With r2SCAN meta-GGA, we obtain for Rb2KCdF6 (P-1, triclinic) a saturation magnetization of 0.062 T and an electron spin polarisation at ε_F of -100 %. With r²SCAN+rVV10, we obtain for KTlNbCl6 (P-31c, trigonal) a saturation magnetization of 0.043 T. With r2SCAN meta-GGA, we obtain for Nb2CrMn3 (R-3m, rhombohedral) a saturation magnetization of 0.64 T and an electron spin polarisation at ε_F of 48 %. Calculations on neptunium(IV) bromide (P2/c, monoclinic) with r²SCAN+rVV10 yield a saturation magnetization of 0.20 T. Calculations on Rb2GdP2S7 (C2, monoclinic) with r²SCAN+rVV10 yield a saturation magnetization of 0.25 T. Calculations on AgCu3Co4O12 (Im-3, cubic) with r²SCAN+U yield a saturation magnetization of 0.13 T and an electron spin polarisation at ε_F of -96 %. Calculations on TlAl2Br8 (C2/m) with r²SCAN+rVV10 yield a saturation magnetization of 0.020 T and an electron spin polarisation at ε_F of 15 %. With r2SCAN meta-GGA, we obtain for La2AmO5 (C2/c, monoclinic) a saturation magnetization of 0.44 T. With r2SCAN meta-GGA, we obtain for SrCuMnS3 (P2_1/m, monoclinic) a saturation magnetization of 0.40 T and an electron spin polarisation at ε_F of 95 %. Calculations on KLi2CeCl6 (R3, rhombohedral) with r²SCAN+U yield a saturation magnetization of 0.046 T. Calculations on SrScRh6B4 (Pmmm, orthorhombic) with r2SCAN meta-GGA yield a saturation magnetization of 0.020 T and an electron spin polarisation at ε_F of 9 %. With r2SCAN meta-GGA, we obtain for Li8PuO6 (R-3) a saturation magnetization of 0.33 T. Calculations on Ag3ZrCl8 (C222, orthorhombic) with r²SCAN+rVV10 yield a saturation magnetization of 0.014 T and an electron spin polarisation at ε_F of -56 %. Calculations on Li2MnTiSe4 (P2/m, monoclinic) with r2SCAN meta-GGA yield a saturation magnetization of 0.38 T and an electron spin polarisation at ε_F of 100 %. Calculations on Ca4RhO6 (R-3c) with r2SCAN meta-GGA yield a saturation magnetization of 0.084 T and an electron spin polarisation at ε_F of -100 %. With r2SCAN meta-GGA, we obtain for La3CuGa2 (Pnma, orthorhombic) a saturation magnetization of 0.013 T and an electron spin polarisation at ε_F of 37 %.